Relaxed structures from a DFT study of an O vacancy holding one H in amorphous In-Si-Zn oxide (In:Si:Zn = 3:1:2)

They can include metastable forms and reference structures, such as a clean host or a free molecule. Learned potentials proposed many of the starting structures, and made any amorphous part.

A periodic cell (In30O85Si10Zn20), relaxed in r2SCAN:
145
Lattice="12.2316 0 0 0 12.2316 0 0 0 12.2316" pbc="T T T"
O 5.512 3.458 0.108
Si 10.699 10.432 0.135
Zn 3.788 4.497 0.16
O 7.747 5.252 0.171
Zn 8.632 6.944 0.245
O 10.592 3.288 0.337
Si 11.675 4.507 0.352
O 4.762 6.321 0.356
Zn 8.376 0.668 0.45
O 9.193 10.919 0.479
O 11.971 11.4 0.495
O 3.003 2.655 0.611
Zn 11.198 1.092 0.671
O 1.483 7.776 0.662
O 10.921 8.994 0.884
In 4.969 1.594 0.962
O 11.175 5.889 0.967
O 0.873 1.366 1.084
O 0.813 4.04 1.075
O 6.674 0.483 1.431
Si 1.674 2.754 1.51
O 3.609 12.119 1.48
In 6.374 4.728 1.614
O 6.597 9.842 1.729
In 4.406 10.12 1.766
O 9.698 1.12 1.91
Zn 9.308 3.002 2.091
O 2.193 9.823 2.094
Zn 0.788 11.438 2.124
O 8.811 7.503 2.169
Si 1.557 8.313 2.185
O 4.173 4.603 2.342
In 4.282 6.665 2.356
O 7.551 3.458 2.768
Zn 7.021 8.223 2.901
O 6.325 6.309 3.044
O 2.336 7.084 2.958
In 10.327 8.983 2.982
O 1.934 2.801 3.089
O 4.677 8.521 3.068
In 7.029 11.424 3.067
O 0.301 8.408 3.227
O 11.44 10.844 3.218
O 4.746 1.934 3.304
O 10.228 4.072 3.541
In 9.316 5.982 3.545
In 3.531 0.301 3.677
O 8.838 10.444 3.695
In 10.003 0.04 3.783
O 1.537 12.194 3.824
O 5.042 11.123 3.913
In 3.591 3.731 4.143
O 11.217 1.713 4.158
Zn 0.783 10.196 4.247
O 7.938 0.701 4.324
In 6.615 2.368 4.283
Zn 0.882 1.846 4.465
O 10.341 7.514 4.491
Si 10.651 3.101 4.83
O 6.909 8.774 4.792
Zn 6.39 5.753 4.94
In 1.625 7.295 4.918
O 2.47 9.234 4.999
In 4.894 9.171 5.035
O 5.457 3.974 5.186
O 3.045 5.612 5.278
O 8.258 5.777 5.268
O 2.438 2.509 5.57
O 11.993 3.631 5.553
Zn 8.243 9.888 5.577
O 9.325 2.776 5.763
O 0.258 10.569 6.056
O 10.183 12.063 6.074
O 3.271 0.163 6.223
O 6.275 1.587 6.343
O 5.264 6.846 6.258
O 0.304 6.867 6.386
O 10.011 9.539 6.45
In 8.311 0.831 6.561
Zn 8.736 4.447 6.615
Si 3.828 6.106 6.633
In 10.305 7.41 6.562
In 2.338 10.524 6.645
Si 11.02 10.808 6.714
O 7.154 11.178 6.691
Zn 5.272 12.011 6.751
Si 2.676 1.582 6.862
Zn 0.033 4.914 6.881
O 4.419 9.983 6.873
O 10.375 5.313 7.259
O 2.911 7.289 7.282
In 5.579 3.35 7.375
O 7.103 4.716 7.538
O 1.292 1.247 7.668
O 4.123 4.988 7.765
O 3.756 2.214 7.861
In 6.663 6.672 8.076
O 8.619 7.292 8.258
O 11.452 11.08 8.276
In 1.003 7.513 8.393
Zn 3.988 8.671 8.358
O 1.915 9.548 8.384
O 11.12 7.728 8.558
O 8.5 0.999 8.653
O 0.947 5.298 8.665
In 6.781 10.485 8.666
O 5.036 11.853 8.782
O 5.946 8.574 8.909
O 11.224 1.839 9.005
Si 0.571 1.576 9.118
O 8.766 10.397 9.054
In 10.045 5.868 9.228
O 5.993 2.658 9.402
In 10.019 12.015 9.447
Zn 4.426 1.523 9.505
Zn 3.95 5.716 9.598
O 1.315 2.876 9.77
O 8.943 4.282 9.833
In 9.417 8.657 9.765
O 5.93 5.82 9.938
In 0.663 10.384 9.863
Zn 7.07 1.025 9.999
Si 1.24 4.471 10.041
O 3.681 7.622 10.026
O 0.925 0.351 10.145
O 0.826 8.234 10.415
In 9.804 2.608 10.523
In 4.561 11.017 10.725
In 6.968 4.066 10.778
O 2.626 4.897 10.76
O 10.899 10.136 10.752
O 6.681 11.336 10.787
O 12.133 4.796 10.983
O 10.014 7.062 10.995
In 5.639 7.623 11.115
O 2.419 10.619 11.109
O 4.087 0.794 11.222
O 10.171 0.726 11.279
O 7.89 2.132 11.4
O 7.631 8.346 11.383
Zn 2.612 8.534 11.402
In 2.156 0.331 11.945
In 11.845 7.463 11.96
O 4.567 9.335 12.008
Zn 7.448 10.119 12.21

A periodic cell (HIn30O84Si10Zn20, charge +1), relaxed in r2SCAN:
145
Lattice="12.2316 0 0 0 12.2316 0 0 0 12.2316" pbc="T T T"
O 10.568 3.348 0.156
O 5.515 3.375 0.189
Zn 3.794 4.473 0.197
Si 11.611 4.598 0.159
O 7.863 4.998 0.334
O 8.969 10.986 0.296
Zn 8.2 0.665 0.383
Zn 8.774 6.706 0.369
Zn 11.073 1.154 0.458
O 2.889 2.662 0.516
O 4.746 6.303 0.47
Si 10.492 10.432 0.477
O 1.145 7.919 0.645
O 11.055 5.999 0.682
O 0.756 1.45 0.914
O 0.744 4.147 0.935
In 4.96 1.477 0.982
O 10.51 8.928 1.131
Si 1.537 2.835 1.432
O 11.397 11.44 1.435
O 6.659 0.381 1.529
Zn 1.423 11.625 1.546
O 9.566 1.283 1.679
In 6.283 4.77 1.657
O 3.75 12.039 1.689
Zn 9.258 3.201 1.768
O 6.45 9.776 1.781
In 4.307 10.014 1.777
Si 1.348 8.396 2.172
O 2.137 9.827 2.172
O 4.05 4.655 2.295
O 8.69 7.243 2.3
In 4.132 6.723 2.464
O 7.643 3.68 2.858
O 2.128 7.15 2.905
Zn 6.98 8.132 2.859
O 1.845 2.905 2.989
O 6.137 6.339 3.107
O 4.852 1.996 3.214
In 10.235 8.644 3.168
In 7.059 11.258 3.2
O 4.504 8.585 3.269
O 0.192 8.674 3.296
In 10.166 12.186 3.263
O 10.312 3.954 3.398
O 9.077 10.386 3.49
O 1.643 0.021 3.582
In 9.182 5.687 3.609
In 3.665 0.366 3.819
O 11.226 1.553 4.052
In 3.622 3.729 4.059
O 8.156 0.588 4.24
In 6.776 2.327 4.18
Zn 1.115 10.449 4.17
Zn 0.911 1.792 4.322
O 10.459 7.107 4.5
O 5.236 11.383 4.491
O 6.97 9.104 4.58
O 11.518 11.006 4.64
Si 10.721 2.983 4.669
In 1.609 7.446 4.928
Zn 6.318 5.715 4.962
O 5.436 3.963 5.134
O 3.093 5.796 5.246
In 4.976 9.213 5.193
O 2.495 9.382 5.194
O 2.727 2.244 5.272
O 12.097 3.477 5.378
O 8.165 5.784 5.351
Zn 8.38 9.882 5.587
O 9.416 2.739 5.654
O 6.561 1.684 6.205
O 5.28 7.019 6.23
O 10.145 9.39 6.247
Si 11.233 10.649 6.211
O 0.379 6.72 6.343
O 3.264 0.055 6.375
In 8.604 0.803 6.443
Zn 5.619 12.123 6.453
Zn 8.785 4.367 6.584
Si 3.84 6.276 6.618
In 10.386 7.269 6.577
Si 2.774 1.567 6.744
O 7.435 11.161 6.713
Zn 0.033 4.721 6.784
O 0.418 10.231 6.908
O 10.444 11.902 6.915
In 2.514 10.455 7.046
O 4.652 9.917 7.133
In 5.596 3.342 7.248
O 10.423 5.171 7.233
O 2.919 7.45 7.349
O 1.277 1.642 7.355
O 7.162 4.609 7.518
O 4.238 5.132 7.696
O 3.794 2.276 7.755
In 6.678 6.502 8.072
O 8.644 7.167 8.191
In 0.996 7.273 8.361
O 5.68 0.15 8.504
O 1.142 5.109 8.533
O 8.805 1.111 8.552
O 11.205 7.486 8.556
Zn 4.173 8.614 8.566
O 11.389 2.415 8.717
In 6.596 10.51 8.651
Si 0.595 1.784 8.825
H 11.569 10.641 8.93
O 6.222 8.401 8.992
In 10.116 11.737 9.143
In 10.102 5.796 9.233
O 2.752 10.235 9.172
Zn 7.099 1.229 9.444
Zn 4.528 1.509 9.402
O 5.924 2.865 9.351
O 8.575 10.38 9.388
O 0.981 0.425 9.634
Zn 4.109 5.511 9.605
O 1.483 2.809 9.861
O 8.958 4.253 9.881
In 8.581 8.433 9.872
Si 1.317 4.449 10.003
O 6.028 5.756 10.046
O 3.761 7.423 10.038
In 9.805 2.428 10.147
In 0.753 10.483 10.135
O 0.953 8.26 10.263
In 7.036 3.975 10.849
O 12.152 4.831 10.802
O 2.665 4.915 10.775
O 6.013 10.67 10.762
O 10.602 0.659 10.879
O 9.818 7.131 10.913
In 3.96 10.887 10.894
O 4.055 0.789 11.095
O 7.89 1.893 11.143
In 5.556 7.576 11.212
O 11.248 10.023 11.316
In 2.01 1.143 11.368
Zn 2.527 8.023 11.431
O 7.477 8.183 11.699
In 11.586 7.819 11.771
O 1.91 11.269 11.782
O 4.047 9.119 12.122
Zn 7.218 10.114 12.219

A periodic cell (HIn30O84Si10Zn20, charge +1), relaxed in HSE06:
145
Lattice="12.2316 0 0 0 12.2316 0 0 0 12.2316" pbc="T T T"
O 5.505 3.36 0.198
O 10.559 3.357 0.21
Zn 3.787 4.468 0.205
Si 11.611 4.592 0.171
O 7.753 5.088 0.281
O 8.975 10.978 0.274
Zn 8.219 0.67 0.353
Zn 11.075 1.161 0.442
Zn 8.768 6.722 0.364
O 2.88 2.657 0.512
O 4.651 6.325 0.472
Si 10.495 10.434 0.468
O 1.142 7.907 0.649
O 11.065 6.006 0.658
O 0.756 1.449 0.896
In 4.972 1.462 0.982
O 0.739 4.146 0.959
O 10.504 8.932 1.119
Si 1.532 2.828 1.426
O 11.399 11.431 1.434
O 6.67 0.369 1.491
Zn 1.398 11.588 1.531
O 9.577 1.244 1.682
In 6.279 4.742 1.667
O 3.794 12.009 1.685
Zn 9.295 3.147 1.844
O 6.451 9.773 1.805
In 4.31 9.982 1.779
Si 1.345 8.388 2.171
O 2.145 9.808 2.162
O 4.068 4.642 2.316
O 8.718 7.241 2.306
In 4.122 6.705 2.484
O 7.614 3.601 2.81
O 2.119 7.148 2.916
Zn 6.997 8.12 2.877
O 1.848 2.886 2.978
O 6.131 6.33 3.081
O 4.844 1.952 3.229
In 10.238 8.671 3.152
In 7.066 11.286 3.165
O 4.492 8.571 3.286
O 0.181 8.686 3.274
In 10.165 12.185 3.272
O 10.294 3.959 3.441
O 9.067 10.394 3.487
O 1.656 0.002 3.567
In 9.242 5.728 3.628
In 3.673 0.312 3.795
In 3.628 3.681 4.046
O 11.218 1.56 4.058
O 8.147 0.589 4.238
In 6.763 2.318 4.186
Zn 1.094 10.439 4.173
Zn 0.91 1.778 4.308
O 10.434 7.176 4.53
O 5.263 11.364 4.466
O 6.991 9.037 4.619
O 11.5 11.018 4.644
Si 10.717 2.977 4.701
Zn 6.3 5.703 4.944
In 1.643 7.444 4.941
O 5.423 3.942 5.124
O 3.114 5.826 5.239
In 5.012 9.216 5.185
O 2.461 9.38 5.2
O 2.681 2.278 5.287
O 8.146 5.713 5.293
O 12.084 3.48 5.399
Zn 8.383 9.885 5.592
O 9.421 2.726 5.683
O 6.57 1.694 6.205
Si 11.233 10.679 6.222
O 3.272 0.063 6.325
O 0.4 6.737 6.349
O 5.297 6.995 6.262
O 10.158 9.414 6.278
In 8.599 0.805 6.446
Zn 5.632 12.124 6.451
Zn 8.78 4.381 6.581
Si 3.847 6.27 6.626
In 10.446 7.312 6.601
Si 2.776 1.565 6.731
O 7.44 11.167 6.718
Zn 0.016 4.73 6.8
O 0.427 10.298 6.908
O 10.433 11.922 6.918
In 2.52 10.474 7.03
O 4.633 9.921 7.095
In 5.596 3.353 7.243
O 10.408 5.214 7.229
O 1.298 1.589 7.384
O 2.928 7.437 7.365
O 7.143 4.635 7.505
O 3.812 2.257 7.73
O 4.204 5.104 7.686
In 6.682 6.521 8.074
O 8.641 7.184 8.213
In 1.018 7.251 8.383
O 5.696 0.15 8.502
O 8.811 1.112 8.548
O 1.131 5.105 8.551
O 11.234 7.469 8.569
Zn 4.185 8.626 8.555
O 11.41 2.419 8.726
In 6.614 10.527 8.664
Si 0.606 1.775 8.84
H 11.576 10.663 8.93
O 6.227 8.429 8.963
In 10.114 11.738 9.148
In 10.072 5.825 9.229
O 2.76 10.261 9.159
O 5.927 2.875 9.342
Zn 7.105 1.251 9.435
Zn 4.537 1.508 9.391
O 8.584 10.379 9.386
Zn 4.091 5.524 9.585
O 0.955 0.431 9.68
O 1.509 2.799 9.851
O 8.969 4.267 9.892
In 8.549 8.444 9.884
Si 1.317 4.432 10.011
O 6.014 5.766 10.027
O 3.775 7.438 10.037
In 9.796 2.435 10.112
In 0.769 10.483 10.134
O 0.967 8.267 10.263
In 7.027 3.987 10.841
O 12.157 4.783 10.817
O 2.663 4.91 10.767
O 6.011 10.695 10.757
O 10.559 0.675 10.873
O 9.816 7.167 10.909
In 3.966 10.889 10.893
O 4.051 0.784 11.085
O 7.893 1.923 11.131
In 5.542 7.539 11.231
O 11.276 10.029 11.323
In 2.022 1.136 11.376
Zn 2.54 8.013 11.446
O 7.44 8.192 11.686
In 11.591 7.83 11.767
O 1.924 11.267 11.777
O 4.06 9.134 12.116
Zn 7.198 10.119 12.227

A periodic cell (In30O85Si10Zn20), relaxed in HSE06:
145
Lattice="12.2316 0 0 0 12.2316 0 0 0 12.2316" pbc="T T T"
O 5.522 3.454 0.127
Si 10.695 10.438 0.127
Zn 3.796 4.499 0.167
O 7.725 5.247 0.187
Zn 8.621 6.938 0.24
O 10.618 3.29 0.334
Si 11.701 4.505 0.338
Zn 8.377 0.667 0.446
O 4.733 6.331 0.362
O 9.187 10.92 0.449
O 11.953 11.408 0.509
O 3.022 2.656 0.623
Zn 11.201 1.095 0.67
O 1.474 7.797 0.665
O 11.206 5.89 0.937
O 10.909 9.004 0.883
In 4.973 1.59 0.96
O 0.894 1.365 1.058
O 0.831 4.036 1.068
O 6.671 0.485 1.43
Si 1.686 2.748 1.504
O 3.622 12.106 1.464
In 6.371 4.72 1.635
O 6.586 9.842 1.737
In 4.404 10.109 1.758
O 9.699 1.12 1.912
Zn 9.298 2.992 2.129
O 2.186 9.822 2.105
Zn 0.783 11.41 2.125
O 8.829 7.486 2.185
Si 1.548 8.315 2.192
O 4.181 4.61 2.364
In 4.272 6.667 2.357
O 7.524 3.434 2.777
Zn 7.029 8.217 2.903
O 6.302 6.317 3.035
O 2.325 7.081 2.957
In 10.324 8.988 2.979
O 1.93 2.798 3.082
O 4.641 8.526 3.069
In 7.024 11.425 3.054
O 0.29 8.405 3.224
O 11.429 10.84 3.23
O 4.735 1.921 3.303
In 3.525 0.291 3.639
O 10.218 4.077 3.556
In 9.342 5.995 3.57
O 8.834 10.452 3.681
In 9.996 0.04 3.781
O 1.544 12.188 3.811
O 5.038 11.134 3.897
In 3.59 3.718 4.142
O 11.203 1.713 4.166
O 7.923 0.693 4.321
In 6.592 2.35 4.285
Zn 0.764 10.184 4.263
Zn 0.878 1.831 4.451
O 10.329 7.54 4.509
Si 10.646 3.1 4.84
O 6.897 8.794 4.782
Zn 6.374 5.74 4.931
In 1.65 7.285 4.921
O 2.441 9.226 5.007
In 4.899 9.204 5.009
O 5.446 3.954 5.185
O 8.242 5.758 5.239
O 3.06 5.614 5.28
O 2.44 2.489 5.557
O 11.982 3.637 5.557
Zn 8.239 9.899 5.573
O 9.326 2.775 5.772
O 0.248 10.592 6.066
O 10.162 12.057 6.064
O 3.252 0.146 6.245
O 6.282 1.589 6.346
O 5.281 6.822 6.282
O 0.323 6.874 6.382
O 10.007 9.546 6.473
In 8.299 0.823 6.553
Zn 8.736 4.459 6.602
Si 3.842 6.094 6.639
In 10.349 7.43 6.569
In 2.33 10.511 6.644
Si 11.01 10.82 6.717
O 7.151 11.172 6.715
O 4.404 9.973 6.844
Zn 5.263 12.003 6.771
Si 2.674 1.575 6.856
Zn 0.025 4.921 6.885
O 10.37 5.344 7.259
O 2.923 7.272 7.292
In 5.587 3.351 7.376
O 7.104 4.718 7.542
O 1.285 1.268 7.663
O 3.765 2.202 7.842
O 4.121 4.97 7.765
In 6.675 6.667 8.093
O 8.623 7.298 8.272
Zn 4.017 8.655 8.333
O 11.434 11.097 8.279
In 1.014 7.509 8.398
O 1.89 9.541 8.37
O 8.499 0.975 8.631
O 11.134 7.726 8.553
O 0.957 5.303 8.666
In 6.793 10.481 8.687
O 5.035 11.827 8.793
O 5.961 8.575 8.887
O 11.231 1.863 9.026
Si 0.573 1.586 9.115
O 8.763 10.402 9.118
In 10.014 5.877 9.223
O 5.994 2.662 9.406
In 10.015 12.031 9.447
Zn 4.431 1.517 9.492
Zn 3.955 5.72 9.591
In 9.471 8.665 9.736
O 1.332 2.878 9.756
O 8.954 4.289 9.863
O 5.935 5.819 9.945
In 0.671 10.389 9.853
Zn 7.089 1.044 9.986
Si 1.254 4.469 10.033
O 3.699 7.631 10.024
O 0.932 0.356 10.131
O 0.825 8.233 10.412
In 9.828 2.628 10.552
In 4.568 11.03 10.738
In 6.971 4.064 10.795
O 2.637 4.889 10.75
O 10.93 10.136 10.753
O 6.673 11.343 10.791
O 12.151 4.778 10.972
O 10.018 7.082 10.982
In 5.624 7.614 11.126
O 2.419 10.635 11.094
O 4.084 0.798 11.219
O 10.175 0.734 11.269
O 7.909 2.141 11.391
O 7.591 8.321 11.41
Zn 2.61 8.54 11.393
In 2.163 0.338 11.925
In 11.844 7.482 11.961
O 4.561 9.35 12.003
Zn 7.441 10.102 12.204

A periodic cell (In30O85Si10Zn20), relaxed in r2SCAN:
145
Lattice="12.2316 0 0 0 12.2316 0 0 0 12.2316" pbc="T T T"
O 9.047 11.068 0.113
O 5.483 3.442 0.208
Zn 3.735 4.519 0.228
Si 11.623 4.596 0.266
Si 10.592 10.539 0.297
Zn 8.202 0.725 0.438
O 10.561 3.382 0.368
O 7.721 5.115 0.35
O 4.141 6.52 0.39
Zn 8.697 6.761 0.387
Zn 11.081 1.232 0.63
O 2.913 2.692 0.576
O 11.071 6.004 0.779
O 1.128 7.894 0.849
O 10.591 9.022 0.922
O 0.77 1.514 0.952
In 4.943 1.507 0.957
O 0.787 4.201 1.018
O 11.505 11.474 1.28
O 6.64 0.398 1.518
Si 1.567 2.866 1.482
Zn 1.336 11.525 1.51
O 3.808 12.036 1.666
O 9.528 1.277 1.798
In 6.291 4.676 1.763
O 6.518 9.804 1.785
In 4.363 10.013 1.795
Zn 9.307 3.212 1.924
O 2.251 9.842 2.226
O 4.096 4.689 2.336
O 8.748 7.352 2.297
Si 1.35 8.486 2.315
In 4.051 6.746 2.506
O 7.645 3.599 2.889
Zn 6.973 8.163 2.892
O 1.863 2.939 3.047
O 6.136 6.368 3.03
In 10.27 8.763 3.017
O 2.07 7.263 3.148
O 4.807 2.027 3.207
In 7.012 11.267 3.223
O 4.612 8.572 3.286
O 0.144 9.027 3.283
O 1.596 0.025 3.523
O 10.352 4.061 3.495
O 9.201 10.489 3.466
In 9.947 0.181 3.558
In 9.343 5.856 3.649
In 3.626 0.372 3.753
O 11.283 1.683 3.988
In 3.612 3.735 4.103
In 6.688 2.33 4.225
O 7.957 0.625 4.252
Zn 1.194 10.495 4.272
Zn 0.943 1.781 4.364
O 10.468 7.352 4.536
O 5.175 11.41 4.478
O 7.037 9.264 4.554
Si 10.764 3.053 4.744
Zn 6.337 5.709 4.891
O 5.457 3.961 5.146
O 3.203 5.715 5.25
In 1.804 7.485 5.208
In 5.01 9.277 5.219
O 2.647 9.416 5.248
O 2.74 2.179 5.298
O 8.166 5.783 5.268
O 12.13 3.505 5.481
Zn 8.492 10.003 5.61
O 9.432 2.749 5.673
O 10.169 12.006 5.762
O 0.383 10.96 5.932
O 5.389 6.978 6.214
O 6.523 1.692 6.268
O 0.399 6.746 6.422
O 10.252 9.534 6.356
O 3.323 0.037 6.49
Zn 8.796 4.431 6.533
Zn 5.534 12.114 6.511
In 8.512 0.836 6.555
Si 3.962 6.226 6.611
In 10.527 7.422 6.649
Si 11.134 10.937 6.595
O 7.396 11.184 6.745
Si 2.783 1.543 6.796
Zn 0.035 4.766 6.885
In 2.441 10.478 7.109
O 10.403 5.266 7.195
O 4.736 9.93 7.162
In 5.636 3.346 7.308
O 3 7.379 7.261
O 1.284 1.58 7.397
O 7.204 4.627 7.535
O 4.337 5.119 7.728
O 3.779 2.325 7.78
In 6.652 6.507 8.114
O 1.007 9.411 8.094
O 11.264 11.375 8.131
O 8.61 7.185 8.227
In 1.055 7.365 8.492
O 5.669 0.19 8.551
O 1.103 5.117 8.595
Zn 4.108 8.704 8.621
O 8.807 1.022 8.653
O 11.372 2.415 8.673
O 11.218 7.446 8.678
In 6.533 10.513 8.664
Si 0.535 1.689 8.839
O 6.189 8.4 9.098
In 10.058 5.823 9.23
O 3.104 10.386 9.301
Zn 4.498 1.538 9.423
O 5.936 2.871 9.395
O 8.515 10.297 9.361
Zn 7.067 1.184 9.551
Zn 4.043 5.518 9.617
O 0.93 0.348 9.679
In 9.999 11.648 9.685
O 1.407 2.744 9.887
In 8.496 8.388 9.937
O 8.952 4.293 9.951
Si 1.265 4.391 10.033
O 3.68 7.415 9.989
In 0.966 10.335 10.007
In 9.782 2.458 10.075
O 5.974 5.764 10.104
O 1.008 8.119 10.535
O 2.638 4.83 10.765
O 6.132 10.868 10.819
In 7.011 3.998 10.889
O 12.125 4.763 10.888
O 10.642 0.865 11.024
O 9.785 7.134 10.986
O 11.229 10.291 11.011
In 4.068 10.982 11.028
O 4.032 0.89 11.147
O 7.89 1.935 11.185
In 5.475 7.59 11.212
In 1.95 1.106 11.402
Zn 2.626 7.8 11.684
In 11.638 7.699 11.818
O 7.392 8.19 11.767
O 1.934 11.246 11.809
O 4.136 9.16 12.128
Zn 7.258 10.165 12.226

A periodic cell (HIn30O84Si10Zn20, net moment 1 μB), relaxed in r2SCAN:
145
Lattice="12.2316 0 0 0 12.2316 0 0 0 12.2316" pbc="T T T"
Zn 7.467 10.084 0.015
Si 10.635 10.372 0.025
O 5.482 3.512 0.105
Zn 3.714 4.505 0.132
O 7.593 5.357 0.153
O 4.293 6.504 0.237
Zn 8.66 6.942 0.198
O 11.986 11.268 0.296
Zn 8.441 0.664 0.406
Si 11.689 4.331 0.487
O 9.187 10.917 0.489
O 2.931 2.673 0.647
O 10.492 3.243 0.612
Zn 11.24 0.965 0.749
O 1.43 7.54 0.748
O 10.865 8.927 0.747
O 11.208 5.813 0.765
In 5.097 1.619 1.021
O 0.888 1.27 1.165
O 6.765 0.466 1.404
O 0.721 3.97 1.432
O 3.683 12.161 1.513
Si 1.642 2.669 1.64
In 4.296 10.117 1.64
In 6.367 4.681 1.656
O 6.505 9.82 1.684
O 9.701 1.032 1.922
O 2.125 9.751 1.971
Zn 0.84 11.367 1.996
Zn 9.3 2.908 2.178
O 8.8 7.439 2.155
Si 1.491 8.244 2.207
O 4.149 4.596 2.31
In 4.182 6.658 2.34
O 7.552 3.429 2.784
Zn 6.969 8.192 2.798
In 10.329 8.919 2.905
O 6.235 6.311 2.998
O 4.552 8.556 2.979
In 6.974 11.398 3.029
O 2.279 7.086 3.083
O 11.437 10.822 3.116
O 2.063 2.595 3.172
O 0.23 8.422 3.207
O 4.819 1.933 3.292
O 10.195 4.012 3.61
In 9.31 5.925 3.557
O 8.783 10.353 3.611
In 3.511 0.335 3.662
In 9.973 12.191 3.725
O 1.528 12.113 3.869
O 5.043 11.163 3.989
O 11.194 1.629 4.165
In 3.651 3.726 4.158
O 7.921 0.641 4.299
In 6.648 2.341 4.323
Zn 0.704 10.242 4.278
O 10.408 7.42 4.445
Zn 0.874 1.828 4.58
O 6.755 8.622 4.699
Si 10.638 3.009 4.858
Zn 6.383 5.833 4.934
In 4.774 9.2 4.945
In 1.593 7.25 5.049
O 2.329 9.246 5.032
O 5.525 3.976 5.183
O 3.088 5.586 5.261
O 8.251 5.763 5.286
Zn 8.067 9.743 5.43
O 12.012 3.514 5.536
O 2.561 2.517 5.58
O 9.318 2.706 5.821
O 10.106 11.984 5.972
O 0.092 10.453 6.185
O 3.275 0.137 6.277
O 5.265 6.803 6.319
O 9.8 9.398 6.261
O 6.312 1.534 6.362
In 8.262 0.694 6.51
O 0.314 6.7 6.533
In 10.327 7.309 6.518
Zn 8.753 4.424 6.644
Si 3.82 6.065 6.647
Si 10.773 10.645 6.584
In 2.262 10.543 6.683
O 7.137 11.026 6.656
O 4.347 9.929 6.827
Zn 5.241 11.859 6.763
Si 2.74 1.599 6.88
Zn 0.045 4.633 7.038
O 10.405 5.271 7.289
O 2.857 7.234 7.265
In 5.619 3.333 7.355
O 1.289 1.319 7.544
O 7.141 4.686 7.595
O 4.111 4.917 7.748
O 3.838 2.172 7.893
In 6.65 6.644 8.088
H 10.688 10.742 8.072
O 8.619 7.244 8.214
Zn 3.984 8.645 8.325
O 1.941 9.566 8.441
In 0.922 7.643 8.473
O 11.059 8.002 8.453
O 8.459 0.275 8.637
O 0.944 3.911 8.574
In 7 10.486 8.71
O 5.179 11.801 8.784
O 5.953 8.586 8.92
Si 0.547 1.43 9.01
O 11.22 1.957 9.01
O 0.178 12.026 9.214
O 6.185 2.61 9.341
In 10.205 5.925 9.251
Zn 4.592 1.494 9.484
In 10.324 12.146 9.476
Zn 3.893 5.56 9.583
In 9.249 8.711 9.655
O 0.261 6.045 9.826
O 9.063 4.362 9.938
O 5.888 5.764 9.941
O 3.656 7.484 9.909
Zn 7.227 1.02 10.02
Si 1.014 4.574 10.028
O 1.538 1.829 10.206
In 0.918 10.4 10.172
O 0.961 8.431 10.592
O 10.645 10.197 10.586
In 10.029 2.775 10.711
O 2.503 4.747 10.69
In 4.663 11.068 10.725
In 7.032 4.069 10.752
O 6.84 11.274 10.767
O 9.966 7.173 10.929
In 5.612 7.603 11.038
O 2.568 11.18 11.051
O 12.159 3.971 11.154
O 10.243 0.813 11.326
O 4.471 0.9 11.284
O 7.994 2.174 11.378
O 7.572 8.33 11.389
Zn 2.76 7.938 11.565
In 2.382 0.841 11.8
In 11.865 7.394 11.825
O 4.451 9.311 11.883
